Computed values

compound, symmetry, theory, shear modulus [GPa], Young's modulus [GPa], Poisson ratio, density [g/cm³], hydrostatic bulk modulus [GPa], universal anisotropy index
Zr3PdZn3, Imm2, r²SCAN, 41.4, 111, 0.34, 7.53, 113, 0.66